Co2AlSi2 (P-3m1), vanadium-for-Al substitution, 1/6 substitution / LDA / density of states within about 0.4 eV of the Fermi level 0.331 states/eV per atom
Nb2Pt3S8Se2 (P-3m1), neutral point defect S_Nb, 45-atom simulation cell / r2SCAN+D3(BJ) (remark: doubtful: the cells may differ in a second way, such as a distortion that only some of them made, so their differences needn't come from the stated change) / density of states within about 0.4 eV of the Fermi level 0.204 states/eV per atom
YRuAl11 (P-1) / r2SCAN+SOC / density of states within about 0.4 eV of the Fermi level 0.386 states/eV per atom
Mg2Ni3As (P63/mmc) / AM05 / density of states within about 0.4 eV of the Fermi level 0.529 states/eV per atom
PtPdV6Si3Ge (Pm) / HISS / density of states within about 0.4 eV of the Fermi level 0.371 states/eV per atom
Fe7Ga3 (P-1), Cd substituting for Ga (next to 12 Fe), 1 in 9 / PBEsol / density of states within about 0.4 eV of the Fermi level 0.739 states/eV per atom / spin polarisation near the Fermi level -37.96 % / net spin moment of the cell 46.34 μB / largest spin moment on one atom 2.373 μB
Pd2AuSn4 (R-3m), neutral point defect Va_Sn (6-fold site), 28-atom simulation cell / HSE06 / density of states within about 0.4 eV of the Fermi level 0.318 states/eV per atom
SrCaIr2Si2 (P4mm), neutral point defect Ca_Sr, 24-atom simulation cell / r2SCAN / density of states within about 0.4 eV of the Fermi level 0.441 states/eV per atom
YB2C (Pbam) / optB86b-vdW / density of states within about 0.4 eV of the Fermi level 0.207 states/eV per atom
Au5In (R32), point defect Pb_In, 1/4 substitution / optB88-vdW (remark: doubtful) / density of states within about 0.4 eV of the Fermi level 0.339 states/eV per atom
Y6RuIn2 (P31m), point defect Zr_Y (14-fold site), 1/18 substitution / HSE06 / density of states within about 0.4 eV of the Fermi level 0.900 states/eV per atom
Ag2NiAu (Cmmm) / HISS / density of states within about 0.4 eV of the Fermi level 0.331 states/eV per atom
Sr4MnRe3Si4 (I-42m) / HSE06 (remark: not the ground state) / density of states within about 0.4 eV of the Fermi level 0.388 states/eV per atom / spin polarisation near the Fermi level 16.16 % / largest spin moment on one atom 4.054 μB
Zr8CN7 (P4/mmm), neutral point defect Va_N (site 2 of 4), 32-atom simulation cell / r2SCAN / density of states within about 0.4 eV of the Fermi level 0.326 states/eV per atom
Ti2Sn (P6_3/mmc), point defect Au_Sn, 1/12 substitution / HISS (remark: doubtful: the cell isn't fully relaxed) / density of states within about 0.4 eV of the Fermi level 0.424 states/eV per atom
Heusler FeCo2Ge (Fm-3m), Pt substituting for Ge, 25% Pt / r2SCAN / density of states within about 0.4 eV of the Fermi level 0.458 states/eV per atom / spin polarisation near the Fermi level -27.09 % / net spin moment of the cell 24.09 μB / largest spin moment on one atom 3.134 μB
TiAl2 (Pmmn), neutral point defect H_i, 24-atom simulation cell / TPSS / density of states within about 0.4 eV of the Fermi level 0.677 states/eV per atom
Mg2YPd5 (I4/mmm), In substituting for Mg, 1 in 8 / r2SCAN+SOC / density of states within about 0.4 eV of the Fermi level 0.322 states/eV per atom
Ta5B2Si (Fmmm), point defect Sn_Si, 1/4 substitution / WC / density of states within about 0.4 eV of the Fermi level 0.344 states/eV per atom
TaNb5As3P3 (Imm2), neutral point defect P_As (site 3 of 3), 48-atom simulation cell / r2SCAN / density of states within about 0.4 eV of the Fermi level 0.237 states/eV per atom
Mo2ReSnS8 (Cm) / r2SCAN+rVV10 / density of states within about 0.4 eV of the Fermi level 0.095 states/eV per atom
La2FePdO6 (R-3), neutral Fe-on-La antisite, 30-atom cell / PBEsol+U (remark: not the ground state) / density of states within about 0.4 eV of the Fermi level 0.169 states/eV per atom / spin polarisation near the Fermi level -86.04 % / net spin moment of the cell 17 μB / largest spin moment on one atom 4.198 μB
Ag2SnAsSe4 (P1), neutral point defect Va_Se (next to 3 Ag, 2 As and 1 Sn), 32-atom simulation cell / r2SCAN+rVV10 / density of states within about 0.4 eV of the Fermi level 0.267 states/eV per atom
Ti3AlC (Cmcm) / LDA / density of states within about 0.4 eV of the Fermi level 0.718 states/eV per atom